[DFT (r2SCAN)] UNi8 (I4/mmm, tetragonal): K_0 = 211 GPa
[DFT (r2SCAN)] Sr4Zn3Ge (Amm2, orthorhombic): theoretical density = 4.19 g/cm³, energy relative to competing phases = 43 meV atom⁻¹, atomisation energy per atom = 2.27 eV per atom, Fermi-level density of states = 0.62 per eV per atom
[DFT (r2SCAN)] scheelite-type sodium neodymium tungstate (I-4, tetragonal): high-frequency dielectric constant ε_∞ (r2SCAN) = 3.67
[DFT (r2SCAN)] LuAl3C3 (P63/mmc, hexagonal): theoretical density = 5.73 g/cm³, energy relative to competing phases = -85 meV atom⁻¹, atomisation energy per atom = 5.89 eV per atom